DFT results

clean tungsten (110) surface, reaction MoCl5 → MoCl4* + Cl* at a full inhibitor layer of tris(dimethylamino)(methyl)silane (bound by SiMe(NMe2)3 → SiC5H15N2* + C2H6N*; 1.3 per nm²), less one molecule per cell,, 1.48 nm² cell, gas at 10 Pa; transition-state theory on rev-vdW-DF2//r²SCAN+rVV10 (remark: not checked against measurements; other bonds change too; with estimated vibrations); log10 of the reverse rate constant in s⁻¹ (400 °C) 7.4
amorphous Al2O3 with 7.2 OH per nm², reaction OH* + Hacac → acac* + H2O (Hacac = acetylacetone (enol)), 1.11 nm² cell, gas at 10 Pa; transition-state theory on HSE06-D3(BJ)//r²SCAN+rVV10 (remark: r2SCAN+rVV10 missed its lab check on sticking probabilities; one patch of a glass that a learned potential made; other bonds change too; the slab has a lower form); log10 of the reverse rate constant in s⁻¹ (250 °C) 10.3
amorphous Si2N2O surface model with NH2, OH and NH groups at respective areal densities of 1.7, 3.4 and 3.4 nm⁻², reaction O-H* + MoF6 → O-MoF5* + HF, 1.18 nm² cell, gas at 10 Pa; transition-state theory on rev-vdW-DF2//r²SCAN+rVV10 (remark: this method missed its lab check on sticking probabilities; its edge-sharing tetrahedra may be unusually reactive; one patch of a glass that a learned potential made; the slab has a lower form); log10 of the reverse rate constant in s⁻¹ (250 °C) 3.8; log10 of the reaction probability per collision (250 °C) -3.3
clean molybdenum (110) surface, reaction Mo(MeCp)(CO)2(NO) → O* + C8H7MoNO2* (Mo(MeCp)(CO)2(NO) = dicarbonyl(methylcyclopentadienyl)(nitrosyl)molybdenum) at a full inhibitor layer of acetic acid (bound by AcOH → C2H3O* + O* + ½ H2; 3.9 per nm²), less one molecule per cell,, 1.54 nm² cell, gas at 10 Pa; transition-state theory on rev-vdW-DF2//r²SCAN+rVV10 (remark: not checked against measurements; an unconfirmed saddle; with estimated vibrations); log10 of the reverse rate constant in s⁻¹ (250 °C) -4.3; log10 of the reaction probability per collision (250 °C) 0.0
bare Ru(0001), reaction CHO2* + H2O → HCOOH + OH* at a full inhibitor layer of HCOOH (bound by HCOOH → CHO2* + ½ H2; 7.6 per nm²), 1.57 nm² cell, gas at 10 Pa; transition-state theory on optB88-vdW//r²SCAN+rVV10 (remark: r2SCAN+rVV10 missed its lab check on layers' densities and losses; other bonds change too); log10 of the reverse rate constant in s⁻¹ (250 °C) 3.6; Arrhenius activation energy of desorption of the gaseous product (250 °C) 0.78 eV; log10 of the rate constant of desorption of the gaseous product in s⁻¹ (250 °C) 12.1
bare TiN(100) slab, reaction HfCl4 → HfCl3* + Cl* at a full inhibitor layer of bis(dimethylamino)dimethylsilane (bound by SiMe2(NMe2)2 → SiC4H12N* + C2H6N*; 1.1 per nm²), 1.78 nm² cell, gas at 10 Pa; transition-state theory on rev-vdW-DF2//r²SCAN+rVV10 (remark: not checked against measurements; includes a rearrangement of the surface; its electronic state is in doubt; other bonds change too; with estimated vibrations); log10 of the reverse rate constant in s⁻¹ (250 °C) 9.5
clean copper (111) surface, reaction [C5HF6O2]* + HfCl4 → Cl* + [C5HF6O2]HfCl3* at a full inhibitor layer of hexafluoroacetylacetone (enol) (bound by Hhfac → C5HO2F6* + ½ H2; 2.7 per nm²), 1.48 nm² cell, gas at 10 Pa; transition-state theory on optB88-vdW//r²SCAN+rVV10 (remark: not checked against measurements; a higher saddle may lie on the way; a product has no bond to the surface, and might desorb; from a constrained structure, not a true saddle; the top may be a constrained point on the way into the layer; with estimated vibrations); log10 of the reverse rate constant in s⁻¹ (250 °C) -2.3
m-ZrO2(-111) hydroxylated with 4.5 bridging OH nm⁻², reaction O-H* + Hf(MeCp)2Me(OMe) → O-Hf(MeCp)2Me* + MeOH (Hf(MeCp)2Me(OMe) = methoxo(methyl)bis(methylcyclopentadienyl)hafnium), 1.33 nm² cell, gas at 10 Pa; transition-state theory on ωB97M-V//r²SCAN+rVV10 (remark: r2SCAN+rVV10 missed its lab check on sticking probabilities; a lower path may exist); log10 of the reverse rate constant in s⁻¹ (250 °C) 4.6; log10 of the reaction probability per collision (250 °C) 0.0